MoPt<sub>3</sub>Al<sub>2</sub> (P4/mmm) by LDA -> formation enthalpy -0.74 eV per atom
ordered Al<sub>1.75</sub>In<sub>0.25</sub>O<sub>3</sub> (Pm) by r²SCAN+rVV10 -> formation enthalpy -2.90 eV per atom
MgHfGa<sub>6</sub> (P4/mmm) by AM05 (remark: doubtful: it includes the strain energy of another functional's geometry) -> formation enthalpy -0.25 eV per atom
Sr<sub>3</sub>Sc<sub>2</sub>Ag<sub>2</sub>O<sub>5</sub>Se<sub>2</sub> (I4/mmm) by vdW-DF-C09 (remark: doubtful: it includes the strain energy of another functional's geometry) -> formation enthalpy -2.68 eV per atom